| formula | symmetry | case | theory | remark | result |
|---|---|---|---|---|---|
| CaIrSi3 | I4mm | r2SCAN structure | LAK + Boltzmann transport with a constant mean free path | the same calculation in r2SCAN missed its lab check | 295 K Hall concentration (unsigned, from the mean Hall coefficient) 3.20 ×10²² cm⁻³; Hall mobility at 295 K normalized to a 1 nm mean free path 1.25 cm2/V·s |
| bond-breaking step CHC* → C2* + hydrogen adatom on ruthenium (0001) with a preadsorbed CO density of 7.9 nm⁻² | - | 1.02 nm² surface supercell | harmonic transition-state theory on RPBE//rev-vdW-DF2 | - | log10 k_fwd (s⁻¹) at 200 °C -3.3; log10 k_fwd (s⁻¹) at 300 °C -0.4; log10 k_fwd (s⁻¹) at 400 °C 1.7; log10 kb (s⁻¹ per site, unit coverages) at 300 °C 5.8 |
| clean β-Ga₂O₃(010) surface | - | reaction Ga* + Hhfac(g) → Ga(hfac)* + H* (on O) at a top Ga atom (originally bonded to 3 O), surface unit cell of 1.37 nm² | HSE06-D3(BJ)//r2SCAN+rVV10 | not checked against measurements; the surface is metastable, as it has a lower form | reaction energy of the ligand's uptake -3.04 eV |
| P21/c HfO₂ co-doped with 6.25% Al and 3.12% Ce on the cation sublattice, charge-compensated by vacancies on 1.56% of O sites | - | zero pressure, one Hf₂₉Al₂CeO₆₃ SQS | r2SCAN+rVV10 | - | density 9.713 g/cc; effective infrared-active mode frequency 335 cm⁻¹ |
| product adduct of the vapor-phase abstraction step NbF₅ + H → NbF₄ + HF | - | calculated as a doublet | PW6B95-D3(BJ)//ωB97X-D3(BJ) | not checked against measurements | ΔH_298 with respect to the isolated reactants -85.3 kJ mol⁻¹ |
| dissociative electron attachment to gas-phase NiCl₂(OH₂) producing NiCl₂⁻ and H₂O | - | - | CCSD(T)//ωB97X-D3(BJ) | not checked against measurements | thermodynamic energy threshold E_thr at 0 K -2.26 eV |
| gas-phase reaction Sb(OtBu)3 → Sb(OH)(OtBu)2 + Me2C=CH2 | - | - | PBE0-D3(BJ) | - | imaginary frequency of the transition state (absolute value) 1420 cm⁻¹; transition-state C-H bond length (bond being broken) 1.264 angstrom; transition-state O-C bond length (bond being broken) 2.180 angstrom; d(O-H) of the forming bond in the transition state 1.388 angstrom |
| Cl at the grain boundary of a Σ5 (001) twist bicrystal of fcc Cu | - | substitutional solute on the Cu site, 1.56 atoms nm⁻² | r2SCAN meta-GGA | - | smallest distance between an chlorine atom and any copper atom 2.32 angstrom; QTAIM (Bader) atomic charge of the Cl solute -0.60 e; expansion normal to the boundary relative to the clean boundary 0.09 angstrom |